Compound; Space group; Method; Remark; Result
MoSeTe; P-6m2; B3LYP+D3(BJ)-ATM; -; "calculated largest spacing between adjacent energy levels near the Fermi level 1.043 eV; calculated energy of the lowest unoccupied state relative to the highest occupied state 1.043 eV"
rhombohedral FeF3; R-3c; HSE03; not the ground state; calculated largest spacing between adjacent energy levels near the Fermi level 3.559 eV